Simulation summary

According to LAK on r2SCAN geometries, a Ga atom (bonded to 4 O; 2.86 Å from the defect) at an O vacancy holding one H (charge +1; as H on metal; the missing O was bonded to 1 In and 2 Ga; nearest metals Ga at 1.9 Å, In at 2.5 Å, Ga at 2.9 Å, Ga at 2.9 Å and Ga at 3.3 Å) in amorphous phase of In-Ga-Zn-O with 1:4:1 cation stoichiometry (remark: such values missed their lab check; a learned potential made the glass) has a C_Q(⁷¹Ga) of 56.4 MHz.
According to HSE06 (partly with r2SCAN force constants) + T-matrix and Boltzmann transport, Ga_C in 4H-carborundum (4H structure, defect on C_h with net charge +2 and 3 unpaired electrons, carrier scattering not included, 1e20 defects per cm³) (remark: the same calculation in r2SCAN missed its lab check on dopants that give free carriers; the defect's scattering is probably a little low; leaves out scattering by the defect's spin or reorientation; from a small supercell, whose images affect the defect strongly) has a 300 K lattice thermal conductivity k⊥c of 179 W/m-K and a phonon thermal conductivity parallel to the c-axis at room temperature of 158 W/m-K.
According to HSE06 ΔSCF on r2SCAN geometries, P_Si–C_Si in beta-trisilicon tetranitride (charge -1, atom: N with 1 P at 1.54 Å and 1 Si at 1.66 Å, 1.5 Å from the defect) (remark: such values missed their lab check) has a N 1s XPS chemical shift vs. the equivalent site in the defect-free crystal of -1.75 eV and a N 1s BE shift referenced to the mean over N sites in the pristine host of -1.65 eV.
At the HSE06 level, Hf0.5Zr0.5O2:(Al,F) in the polar Pca2₁ phase, 12.5% cation-site Al and 6.25% anion-site F (zero stress, single Hf14Zr14Al4O60F4 SQS, single domain, axis 1 ∥ long axis, axis 3 ∥ P (fluorite reference)) (remark: not checked against measurements; a more distorted form of the stress-free polar phase is lower) shows a piezoelectric strain coefficient d33,f of a laterally clamped film, along c of -6.27 pm/V.
According to r²SCAN, O at the Σ7 (321)[-111] symmetric tilt grain boundary in fcc Rh (most stable interstitial site, one solute atom per 0.81 nm²) (remark: this method missed its lab check) has a segregation energy relative to an interstitial site in bulk Rh (negative = favorable segregation) of -1.00 eV.
At the PBEsol (partly with r2SCAN force constants) + Boltzmann transport (3- and 4-phonon and isotope scattering) level, magnesium monoxide (MgO) (Fm-3m, No. 225) (RTA, 300 K) shows a phonon mean free path Λ corresponding to a normalized cumulative thermal conductivity of 10% of 6.8 nm, a phonon mean free path Λ corresponding to a normalized cumulative thermal conductivity of 50% of 37 nm and a phonon mean free path Λ corresponding to a normalized cumulative thermal conductivity of 90% of 2300 nm.
According to rev-vdW-DF2//r2SCAN+rVV10, the reaction Ru(tmm)(CO)3 → Ru(tmm)(CO)2* + CO* (Ru(tmm)(CO)3 = tricarbonyl(trimethylenemethane)ruthenium) at a full inhibitor layer of 3-hexyne (bound by hexyne → C6H9* + H*; 2.6 per nm²), less one molecule per cell, on bare C54-phase TiSi2(001) (lateral cell area: 1.57 nm²) (remark: not checked against measurements; the slab has a lower form) has an apparent activation energy relative to the separated reactants of -1.05 eV and an inhibitor-induced shift in transition-state energy (inhibited minus uninhibited surface, each at its best site) of 1.21 eV.
According to PBE0-D3(BJ)//ωB97X-D3(BJ), dissociative electron capture by gaseous COI2 to give CI2 + O⁻ (remark: not checked against measurements) has a thermodynamic energy threshold E_thr at 0 K of 6.03 eV.